Calculated properties

C6H22Br4N2Sn in P-1 (on the lattice of C6H22Cl4N2Sn) was studied in r2SCAN+D3(BJ) (remark: doubtful), where its average first-shell bond length around the Br site equals 2.239 Å.

Within r2SCAN+D3(BJ), SbOBr₃ in C2/m is found to have an average first-shell bond length around the Br site of 3.016 Å.

ScOBr in C2/m was studied in r2SCAN+D3(BJ), where its average first-shell bond length around the Br site equals 3.450 Å.

Within r²SCAN, Sr₂SnBr₈ in C2/m is found to have an average first-shell bond length around the Br site of 2.885 Å.

C9H3Br2NO2S in C2/c was studied in r2SCAN+D3(BJ), where its average first-shell bond length around the Br site equals 1.891 Å.

C₁₀Br₈ in P2₁/c was studied in r2SCAN+D3(BJ), where its average first-shell bond length around the Br site equals 1.885 Å.